With PET-OMat-S (machine-learned potential), we obtain for a Nb-for-Hf substitution (Nb_Hf) in HfMo2 in Fd-3m, cubic (1/8 substitution) a substitution energy of 0.60 eV.
With revTPSS, we obtain for an Al-for-Si substitution (Al_Si) (site 3 of 5) in C6Si5Sn in Cm, monoclinic (1/10 substitution) (remark: doubtful: it includes the strain energy of another functional's geometry) a substitution energy of 1.26 eV.
With DFT-PBE, we obtain for Si substituting for Al in Ag6AlBi in Pmm2 (1 in 4) a substitution energy of 0.95 eV.
With DFT-PBEsol, we obtain for a P-for-C substitution (P_C) in C2TaTi in R-3m, rhombohedral (1/14 substitution) a substitution energy of 1.38 eV.
Calculations on a C-for-As substitution (C_As) (next to 3 Mg and 1 Sn) in As2MgSn in R3m, rhombohedral (1/14 substitution) with PBE+D3(BJ) (remark: doubtful: it includes the strain energy of another functional's geometry) yield a substitution energy of 2.53 eV.
Calculations on a Nb-for-Ti substitution (Nb_Ti) in O9Sr3Ti2Zr in P-3, trigonal (1/6 substitution) with DFT-PBEsol (remark: doubtful) yield a substitution energy of 1.47 eV.
Calculations on an Al-for-Zn substitution (Al_Zn) in CdMg4O6Zn in P-3m1, trigonal (1/4 substitution) with DFT-PBEsol yield a substitution energy of -2.13 eV.
Calculations on Bi substituting for Se (site 1 of 4) in WMoSe2Te2 in P3m1 (1 in 16) with DFT (r2SCAN) (remark: doubtful: it includes the strain energy of another functional's geometry) yield a substitution energy of 2.38 eV.
With DFT-PBE, we obtain for a La-for-Hf substitution (La_Hf) in hafnium diboride in P-3m1, trigonal (1/18 substitution) a substitution energy of 4.33 eV.
With DFT (LDA), we obtain for a Ga-for-Ge substitution (Ga_Ge) in tetragonal germania (1/8 substitution) (remark: doubtful: it includes the strain energy of another functional's geometry) a substitution energy of 0.91 eV.
With PBEsol+D3, we obtain for a Cl-for-Br substitution (Cl_Br) (site 2 of 2) in antimony tribromide in C2/m, monoclinic (1/24 substitution) (remark: doubtful: it includes the strain energy of another functional's geometry) a substitution energy of -0.06 eV.
With SevenNet-l3i5 (machine-learned potential), we obtain for an In-for-Ge substitution (In_Ge) (site 5 of 6) in Ge3Si in P3m1, trigonal (1/24 substitution) a substitution energy of 0.61 eV.
With DFT-PBEsol, we obtain for a F-for-O substitution (F_O) (site 4 of 4) in Mg7O8Zn in P2/m, monoclinic (1/16 substitution) a substitution energy of 2.24 eV.
Calculations on Sn substituting for Ga in In3GaSe3S in P3m1 (under -1.6% of biaxial strain in the (0001) plane (on the ordered crystal's own axes), 1 in 4) with PET-OMat-S+D3(BJ) (machine-learned potential) yield a substitution energy of 0.84 eV.
Calculations on In substituting for W (site 3 of 3) in TaW3S8 in Pmm2 (1 in 6) with r2SCAN+D3(BJ) yield a substitution energy of 4.86 eV.
Calculations on a Ge-for-Si substitution (Ge_Si) in α-cristobalite silica (1/8 substitution) with DFT (LDA) (remark: doubtful: it includes the strain energy of another functional's geometry) yield a substitution energy of 4.06 eV.
Calculations on Se substituting for As (next to 2 Ga and 2 In) in In3GaAs3Bi in Amm2 (1 in 12) with DFT-PBEsol yield a substitution energy of -0.24 eV.
With rev-vdW-DF2, we obtain for an As-for-Te substitution (As_Te) (site 2 of 3) in MoSeTe3W in P3m1, trigonal (1/12 substitution) a substitution energy of 0.60 eV.
Calculations on Cu substituting for Fe in BaFeF4 in Cmc21 (1 in 4) with DFT-PBE yield a substitution energy of 0.17 eV.
Calculations on a Ge-for-Ga substitution (Ge_Ga) (site 2 of 2) in AlAs4Ga3 in P-42m, tetragonal (1-in-12 doping, with -1.2% equibiaxial strain parallel to (001)) with DFT (r2SCAN) yield a substitution energy of 1.82 eV.
With PET-OMat-S (machine-learned potential), we obtain for a Sn-for-Sb substitution (Sn_Sb) in GST124 in R-3m, rhombohedral (1/8 substitution) a substitution energy of -0.29 eV.
With MACE-MPA-0 (machine-learned potential), we obtain for a Cl-for-Se substitution (Cl_Se) (site 2 of 4) in Cd3Hg3S2Se4 in P3m1, trigonal (1/12 substitution) a substitution energy of -0.48 eV.
With PBE+D3(BJ), we obtain for a Bi-for-Mo substitution (Bi_Mo) (site 1 of 3) in Mo3NbS8 in Pmm2, orthorhombic (1/6 substitution) a substitution energy of 5.63 eV.
Calculations on an O-for-N substitution (O_N) in HfMg4N4 in P-43m, cubic (1/16 substitution) with MACE-MPA-0 (machine-learned potential) yield a substitution energy of -2.73 eV.